DFT results

r²SCAN+rVV10 gives CsNaPRb (P-3m1, no. 164) a mean Bader basin volume (Cs) of 42.0 Å³, a mean Bader basin volume (Rb) of 31.1 Å³, a mean Bader basin volume (Na) of 13.0 Å³ and a mean Bader basin volume (P) of 54.2 Å³.
r²SCAN+rVV10 gives Cl5FeLa4 (C2/m, no. 12) a mean Bader basin volume (La) of 24.2 Å³, a mean Bader basin volume (Fe) of 28.8 Å³ and a mean Bader basin volume (Cl) of 26.5 Å³.
r²SCAN+rVV10 predicts that C11H18INO6 (P21, no. 4) has a mean Bader basin volume (C) of 7.3 Å³, a mean Bader basin volume (H) of 6.1 Å³, a mean Bader basin volume (O) of 15.0 Å³, a mean Bader basin volume (N) of 13.2 Å³ and a mean Bader basin volume (I) of 47.6 Å³.
r2SCAN predicts that Ga6IrY (P4/mmm, no. 123) has a mean Bader basin volume (Y) of 17.3 Å³, a mean Bader basin volume (Ir) of 22.9 Å³ and a mean Bader basin volume (Ga) of 17.6 Å³.
r2SCAN gives B14CaFe (Imma, no. 74) a mean Bader basin volume (Ca) of 11.5 Å³, a mean Bader basin volume (Fe) of 8.8 Å³ and a mean Bader basin volume (B) of 7.7 Å³.
r2SCAN predicts that Ba2Ag3Zn2 (C2/m) has a mean Bader basin volume (Ba) of 29.0 Å³, a mean Bader basin volume (Ag) of 27.0 Å³ and a mean Bader basin volume (Zn) of 23.8 Å³.
r2SCAN predicts that Al2La6O (Fm-3m, no. 225) has a mean Bader basin volume (La) of 27.6 Å³, a mean Bader basin volume (Al) of 39.0 Å³ and a mean Bader basin volume (O) of 11.8 Å³.
r2SCAN predicts that Mo5Ta3 (Immm, no. 71) has a mean Bader basin volume (Ta) of 15.4 Å³ and a mean Bader basin volume (Mo) of 17.0 Å³.
r²SCAN+rVV10 predicts that C8H9NO3 (P21, no. 4) has a mean Bader basin volume (C) of 9.1 Å³, a mean Bader basin volume (H) of 4.8 Å³, a mean Bader basin volume (O) of 15.7 Å³ and a mean Bader basin volume (N) of 22.6 Å³.
r2SCAN predicts that EuF5Y (C2/c, no. 15) has a mean Bader basin volume (Eu) of 17.9 Å³, a mean Bader basin volume (Y) of 11.5 Å³ and a mean Bader basin volume (F) of 13.2 Å³.
r2SCAN predicts that Ti3V2Ga3 (P63/mcm) has a mean Bader basin volume (Ti) of 12.8 Å³, a mean Bader basin volume (V) of 12.1 Å³ and a mean Bader basin volume (Ga) of 20.4 Å³.
r2SCAN predicts that N6Th3W (Cmc21, no. 36) has a mean Bader basin volume (Th) of 18.9 Å³, a mean Bader basin volume (W) of 12.7 Å³ and a mean Bader basin volume (N) of 15.4 Å³.
r2SCAN predicts that Cu2HgS3SeSi (Cm, no. 8) has a mean Bader basin volume (Cu) of 14.1 Å³, a mean Bader basin volume (Hg) of 23.8 Å³, a mean Bader basin volume (Si) of 6.9 Å³, a mean Bader basin volume (Se) of 27.6 Å³ and a mean Bader basin volume (S) of 24.5 Å³.
r²SCAN+rVV10 predicts that Br8CsHgIn2 (R-3, no. 148) has a mean Bader basin volume (Cs) of 40.5 Å³, a mean Bader basin volume (Hg) of 28.7 Å³, a mean Bader basin volume (In) of 19.3 Å³ and a mean Bader basin volume (Br) of 39.4 Å³.
r²SCAN+rVV10 predicts that CsCmTe2 (R-3m, no. 166) has a mean Bader basin volume (Cs) of 40.3 Å³, a mean Bader basin volume (Cm) of 22.5 Å³ and a mean Bader basin volume (Te) of 49.0 Å³.
r2SCAN predicts that CuPtRhZn (F-43m, no. 216) has a mean Bader basin volume (Rh) of 15.4 Å³, a mean Bader basin volume (Pt) of 17.9 Å³, a mean Bader basin volume (Cu) of 10.2 Å³ and a mean Bader basin volume (Zn) of 9.9 Å³.
r²SCAN+U predicts that Ba2Fe2LaO7 (I4/mmm, no. 139) has a mean Bader basin volume (Ba) of 22.7 Å³, a mean Bader basin volume (La) of 17.3 Å³, a mean Bader basin volume (Fe) of 7.0 Å³ and a mean Bader basin volume (O) of 12.5 Å³.
r2SCAN predicts that MoTi2Zn (Fm-3m, no. 225) has a mean Bader basin volume (Ti) of 10.9 Å³, a mean Bader basin volume (Mo) of 23.1 Å³ and a mean Bader basin volume (Zn) of 17.1 Å³.
r²SCAN+rVV10 gives C5H7NO5S (P21/c, no. 14) a mean Bader basin volume (C) of 7.7 Å³, a mean Bader basin volume (H) of 6.0 Å³, a mean Bader basin volume (O) of 17.0 Å³, a mean Bader basin volume (N) of 10.0 Å³ and a mean Bader basin volume (S) of 5.8 Å³.
r2SCAN predicts that CGe2OTi4 (P-3m1, no. 164) has a mean Bader basin volume (Ti) of 9.8 Å³, a mean Bader basin volume (Ge) of 20.7 Å³, a mean Bader basin volume (C) of 12.5 Å³ and a mean Bader basin volume (O) of 10.7 Å³.
r²SCAN+U gives CuLaO6SbSr (Pc, no. 7) a mean Bader basin volume (Sr) of 15.8 Å³, a mean Bader basin volume (La) of 18.0 Å³, a mean Bader basin volume (Cu) of 9.1 Å³, a mean Bader basin volume (Sb) of 8.7 Å³ and a mean Bader basin volume (O) of 12.8 Å³.
r2SCAN predicts that La5Sn3O (I4/mcm) has a mean Bader basin volume (La) of 26.1 Å³, a mean Bader basin volume (Sn) of 44.2 Å³ and a mean Bader basin volume (O) of 14.6 Å³.
r2SCAN gives Ca3Pt8Ag (R3m) a mean Bader basin volume (Ca) of 12.5 Å³, a mean Bader basin volume (Pt) of 20.4 Å³ and a mean Bader basin volume (Ag) of 18.3 Å³.
r2SCAN predicts that Ba5ZnIn4 (P4/mmm) has a mean Bader basin volume (Ba) of 31.4 Å³, a mean Bader basin volume (Zn) of 38.5 Å³ and a mean Bader basin volume (In) of 45.8 Å³.